Simulation summary

With DFT-HSE06, we obtain for an O vacancy with added H near the interface of amorphous SiO2 on amorphous InGaZnO4 (model 2) (0.5 Å into the amorphous InGaZnO4 from interface 2) (remark: one site in one model; the defect moves or rebonds away from this site; a lower structure may be missing; the passivant doesn't stay bonded at the defect; includes a wider rearrangement of the stack; not checked against measurements) a DFT reaction energy of passivation against H2 molecules, E_F at mid-gap in amorphous InGaZnO4 (negative values exothermic) of -1.31 eV.